Simulation summary

Within r²SCAN+U, RbInNpCl6 [P42nm, tetragonal] is found to have a net magnetization of 0.10 T.
Within r²SCAN+U, Fe3Ti(PO4)6 [R3, rhombohedral] is found to have a net magnetization of 0.50 T and a spin polarization of the density of states at the Fermi level of -100 %.
Fr2LiGdBr6 [Fm-3m, cubic] was studied in r²SCAN+rVV10, where its net magnetization equals 0.24 T.
Within r²SCAN+rVV10, Rb4MnS4 [P42/nmc, tetragonal] is found to have a net magnetization of 0.12 T and a spin polarization of the density of states at the Fermi level of 100 %.
Na3CeNp2Se6 [C2/m] was studied in r²SCAN+rVV10, where its net magnetization equals 0.32 T.
ScCo2Sb [Fm-3m] was studied in r2SCAN, where its net magnetization equals 0.39 T and its spin polarization of the density of states at the Fermi level equals 100 %.
Within r2SCAN, TlCuNpS3 [Cmcm, orthorhombic] is found to have a net magnetization of 0.24 T.
Within r2SCAN, CrRh8 [I4/mmm, tetragonal] is found to have a net magnetization of 0.025 T and a spin polarization of the density of states at the Fermi level of 6 %.
Ra2MgPtO6 [Fm-3m, cubic] was studied in r2SCAN, where its net magnetization equals 0.17 T and its spin polarization of the density of states at the Fermi level equals -100 %.
Within r²SCAN+rVV10, Rb2CrNpS4 [P2/m, monoclinic] is found to have a net magnetization of 0.41 T and a spin polarization of the density of states at the Fermi level of 100 %.
Within r²SCAN+U+rVV10, Ag3Co2Br8 [C2/m, monoclinic] is found to have a net magnetization of 0.17 T and a spin polarization of the density of states at the Fermi level of 53 %.
Within r2SCAN, ZrNi12In3 [P4/mmm, tetragonal] is found to have a net magnetization of 0.14 T and a spin polarization of the density of states at the Fermi level of -71 %.